First-principles data

Calculations on monoclinic WTi (space group P2$_1$/m) with r²SCAN yield a DOS near E$_F$ (about ±0.2 eV) of 1.074 states/eV per atom and an average band velocity magnitude at E$_F$ of 3.567 10⁵ m/s.
With r²SCAN+D3(BJ), we obtain for monoclinic AlNbAs$_2$Cl$_2$ (space group P2/m) (remark: doubtful: the k-mesh, or the interpolation on it, may be too coarse) a DOS near E$_F$ (about ±0.2 eV) of 0.435 states/eV per atom.
Calculations on WC-type MoP (-3% uniaxial strain along [11-20], other dimensions held) with GGA-PBEsol yield a DOS near E$_F$ (about ±0.2 eV) of 0.358 states/eV per atom, an average band velocity magnitude at E$_F$ of 6.650 10⁵ m/s, an E$_{strained}$ − E$_{unstrained}$ of 15.22 meV atom⁻¹ and an applied uniaxial stress (σ > 0 for tension) of -12.01 GPa.
With vdW-DF, we obtain for Ni2InSn (space group P4mm) (at 4 GPa) a DOS near E$_F$ (about ±0.2 eV) of 0.419 states/eV per atom and an average band velocity magnitude at E$_F$ of 5.837 10⁵ m/s.
With GGA-PBE, we obtain for MnPtNi2 (space group C2/m) a DOS near E$_F$ (about ±0.2 eV) of 1.146 states/eV per atom, an average band velocity magnitude at E$_F$ of 2.531 10⁵ m/s, a spin polarisation near the Fermi level of -47.37 % and a maximum local spin moment of 3.304 μ_B.
Calculations on B20 NiSi (+3.6% uniaxial strain along [111], other dimensions held) with GGA-PBEsol yield a DOS near E$_F$ (about ±0.2 eV) of 0.360 states/eV per atom, an E$_{strained}$ − E$_{unstrained}$ of 12.23 meV atom⁻¹ and an applied uniaxial stress (σ > 0 for tension) of 9.466 GPa.
Calculations on trigonal NbWS$_3$Se (space group P3m1) with LDA yield a DOS near E$_F$ (about ±0.2 eV) of 0.462 states/eV per atom.
With r²SCAN, we obtain for cubic YH$_3$ (space group Fm-3m) (-2.4% biaxial strain in the (001) plane) a DOS near E$_F$ (about ±0.2 eV) of 0.045 states/eV per atom, an E$_{strained}$ − E$_{unstrained}$ of 0.192 meV atom⁻¹ and a half-trace of the in-plane stress tensor (compression negative) of -0.285 GPa.